According to r²SCAN, the (100) surface of GaAlNAs (Pmn21) (3.5 Å film) has a VBM depth below vacuum of 5.74 eV.